## Si-substituted Al0.67Sc0.33N in the rocksalt structure (cation-site occupancy: 18.8% Si, 6.25% compensating vacancies), zero stress, one Al20Sc16Si9N48 special quasirandom structure (SQS)
DFT-LDA results
remark: the same calculation in HSE06 missed its lab check
computed band gap (counting any defect levels): 1.27 eV

## the 180° domain wall on (100) in tetragonal PbTiO3, at -1% biaxial strain across the polar axis
r2SCAN+rVV10 results
remark: not checked against measurements
computed band gap (of a single domain, on the supercell's k-mesh): 2.06 eV
computed band gap (with the walls, on the supercell's k-mesh): 2.06 eV
valence band edge relative to a single domain's: -0.05 eV
conduction band edge relative to a single domain's: -0.05 eV

## polar orthorhombic ZrO2 (space group 29) with cation-site Al at 6.25% and compensating O vacancies on 1.56% of the O sublattice, (001) film, 0% biaxial strain, Zr30Al2O63 SQS cell, homogeneous polarization switching via Pbcm with O crossing the cation planes
HSE06 on r2SCAN+rVV10 geometries results
computed band gap (at the transition state): 4.88 eV

## layered hexagonal AlN alloyed with Gd (33.3% of the cation sublattice), flat layers imposed, on a wurtzite-phase (0001) template at -1% epitaxial strain, single quasirandom Al32Gd16N48 supercell
HSE06 on r2SCAN+rVV10 geometries results
remark: this method missed its lab check; 4f levels left out
computed band gap (counting any defect levels): 2.89 eV

## wurtzite-type Al0.75Sc0.25N with indium substituted on 8.33% of the cation sites, 0 GPa, one Al32Sc12In4N48 quasirandom supercell, lowest of the unconstrained ferroelectric switching paths found, 48 formula units
HSE06 on r2SCAN+rVV10 geometries results
computed band gap (at the transition state): 3.95 eV

## P21/c-phase HfO2 with 6.25% of the cation sites taken by Gd and 3.12% of the anion sites taken by F, zero stress, one Hf30Gd2O62F2 special quasirandom structure (SQS)
r2SCAN+rVV10 results
remark: not checked against measurements; 4f levels left out
computed band gap (counting any defect levels): 4.65 eV

## wurtzite Zn0.67Mg0.33O with Zr on 4.17% of the cation sites and compensating vacancies on 4.17% of the cation sites, stress-free, one quasi-random Zn28Mg16Zr2O48 cell
r2SCAN+rVV10 results
remark: the same calculation in HSE06 missed its lab check
computed band gap (counting any defect levels): 2.11 eV

## wurtzite AlN with Zn on 16.7% of the cation sites and Hf on 16.7% of the cation sites, (0001) film at +2% biaxial strain, one quasi-random Al32Zn8Hf8N48 cell
HSE06 on r2SCAN+rVV10 geometries results
remark: this method missed its lab check
computed band gap (counting any defect levels): 3.28 eV

## polar orthorhombic HfO2 (space group 29) with cation-site Sr at 6.25% and compensating O vacancies on 3.12% of the O sublattice, (111) film, in-plane biaxial strain 0%, a single quasi-random Hf30Sr2O62 configuration
HSE06 on r2SCAN+rVV10 geometries results
remark: not checked against measurements
computed band gap (counting any defect levels): 5.19 eV

## Ruddlesden-Popper phase Ba2HfO4, (001) epitaxial film at a biaxial misfit strain of 0%, I4/mmm phase
DD-PBE0 on r2SCAN+rVV10 geometries results
remark: not checked against measurements
computed band gap: 5.40 eV

## wurtzite-type AlN with yttrium substituted on 8.33% of the cation sites, (0001) film, in-plane biaxial strain -2%, a single quasi-random Al44Y4N48 configuration
HSE06 on r2SCAN+rVV10 geometries results
remark: this method missed its lab check
computed band gap (counting any defect levels): 5.10 eV

## wurtzite-type GaN with yttrium substituted on 8.33% of the cation sites, (0001) film, in-plane biaxial strain 0%, a single quasi-random Ga44Y4N48 configuration
HSE06 on r2SCAN+rVV10 geometries results
remark: this method missed its lab check
computed band gap (counting any defect levels): 3.21 eV

## parallel heterobilayer of CdBr2 on InSe with AbbA BcA stacking, atomic planes listed from the bottom, A/B/C for anions, layers strained to share one in-plane unit cell
HSE06 on r2SCAN+rVV10 geometries results
remark: not checked against measurements
computed band gap: 2.37 eV

## wurtzite Al0.67Sc0.33N with Ga on 33.3% of the cation sites, stress-free, one quasi-random Sc16Al16Ga16N48 cell
HSE results
remark: this method missed its lab check
computed band gap (counting any defect levels): 4.33 eV

## layered hexagonal (held flat) GaN with Lu on 8.33% of the cation sites, clamped to the wurtzite phase's (0001) plane at -3% biaxial strain, one quasi-random Ga44Lu4N48 cell
HSE06 on r2SCAN+rVV10 geometries results
remark: this method missed its lab check
computed band gap (counting any defect levels): 2.61 eV

## polar orthorhombic ZrO2 (space group 29) with cation-site Y at 6.25% and compensating O vacancies on 1.56% of the O sublattice, (001) film under +2% biaxial strain, one quasirandom Zr30Y2O63 supercell, lowest of the unconstrained polarization-reversal paths found, 32 f.u. reversed
HSE06 on r2SCAN+rVV10 geometries results
computed band gap (at the transition state): 5.08 eV

## anatase TiO2 with 2 Sc for Ti and 2 Cl for O in 8 formula units, lowest arrangement found, stress-free, space group P1
GGA-PBEsol results
remark: not checked against measurements
computed band gap: 2.53 eV

## 3.12 cat.% Ga + 3.12 cat.% Sc co-doped tetragonal Hf0.5Zr0.5O2 (P42/nmc) with compensating O vacancies on 1.56% of O sites, zero stress, one Hf15Zr15GaScO63 special quasirandom structure (SQS)
GGA-PBEsol results
remark: not checked against measurements
computed band gap (counting any defect levels): 4.07 eV

## layered hexagonal GaN alloyed with Y (16.7% of the cation sublattice), flat layers imposed, on a wurtzite-phase (0001) template at 0% epitaxial strain, single quasirandom Ga40Y8N48 supercell
HSE06 on r2SCAN+rVV10 geometries results
remark: this method missed its lab check
computed band gap (counting any defect levels): 2.87 eV

## t-Hf0.75Zr0.25O2 (space group P42/nmc) with uncompensated vacancies on 6.25% of the O sublattice, zero stress, one Hf24Zr8O60 special quasirandom structure (SQS)
HSE results
remark: not checked against measurements
computed band gap (counting any defect levels): 1.34 eV

## layered hexagonal Al0.75Sc0.25N alloyed with In (12.5% of the cation sublattice), flat layers imposed, zero stress, one Al30Sc12In6N48 special quasirandom structure (SQS)
HSE06 on r2SCAN+rVV10 geometries results
remark: this method missed its lab check
computed band gap (counting any defect levels): 3.20 eV

## layered hexagonal (held flat) GaN with Sc on 33.3% of the cation sites, with the dopants filling whole columns along c, stress-free, Ga32Sc16N48 cell
r2SCAN+rVV10 results
remark: the same calculation in HSE06 missed its lab check
computed band gap (counting any defect levels): 1.90 eV

## rock salt Al0.83Sc0.17N with Lu on 16.7% of the cation sites, stress-free, one quasi-random Al32Sc8Lu8N48 cell
r2SCAN+rVV10 results
remark: the same calculation in HSE06 missed its lab check
computed band gap (counting any defect levels): 1.47 eV

## anatase-type TiO2 with Sn occupying 1 of the Ti sites in 8 formula units, (101)-oriented film under -2% biaxial strain, space group Cm
HSE06 on r2SCAN+rVV10 geometries results
remark: not checked against measurements
computed band gap: 3.77 eV

## monoclinic (P21/c) Hf0.5Zr0.5O2 with Y on 12.5% and Ti on 6.25% of cation sites and compensating vacancies on 3.12% of O sites, zero stress, one Hf13Zr13Y4Ti2O62 special quasirandom structure (SQS)
r²SCAN results
remark: not checked against measurements
computed band gap (counting any defect levels): 3.30 eV

## wurtzite-type GaN with erbium substituted on 25% of the cation sites, zero stress, one Ga36Er12N48 special quasirandom structure (SQS)
HSE results
remark: this method missed its lab check; 4f levels left out
computed band gap (counting any defect levels): 3.08 eV

## yttrium- and titanium-doped HfO2 in the nonpolar Pbcn o-phase (6.25% and 3.12% of cation sites, respectively) with a compensating oxygen deficiency of 1.56% of the O sites, zero stress, one Hf29Y2TiO63 special quasirandom structure (SQS)
HSE06 on r2SCAN+rVV10 geometries results
remark: not checked against measurements
computed band gap (counting any defect levels): 5.03 eV

## rutile TiO2 supercell (8 formula units) with 1 N and 1 F substituting for O atoms, most stable ordering identified (Cm), optimized at zero stress
r2SCAN+rVV10 results
remark: not checked against measurements
computed band gap: 2.12 eV

## HfO2 (polar orthorhombic, No. 29) doped with La and Ta on 6.25% and 6.25% of the cation sites respectively, stress-free, single Hf28La2Ta2O64 special quasirandom structure, collective polarization reversal through the Pbcm intermediate with oxygen crossing the cation planes
HSE06 on r2SCAN+rVV10 geometries results
computed band gap (at the transition state): 5.18 eV

## Sn-doped polar orthorhombic (Pca2_1) Hf0.5Zr0.5O2 with Sn on 6.25% of the cation sites and uncompensated vacancies on 3.12% of the O sites, zero stress, one Hf15Zr15Sn2O62 special quasirandom structure (SQS)
HSE results
remark: not checked against measurements
computed band gap (counting any defect levels): 3.51 eV

## antipolar Pbca Hf0.5Zr0.5O2 with a cation-site Al fraction of 6.25% and O-site vacancy fractions of 1.56% compensating plus 1.56% uncompensated, zero stress, one Hf15Zr15Al2O62 special quasirandom structure (SQS)
HSE06 on r2SCAN+rVV10 geometries results
remark: not checked against measurements
computed band gap (counting any defect levels): 2.33 eV

## anatase polymorph of TiO2 with substitution of 1 Ti by Y and 1 O by F in every 8 formula units, most favorable arrangement found, P1 symmetry, no external stress
GGA-PBEsol results
remark: not checked against measurements; functionals give different space groups
computed band gap: 2.12 eV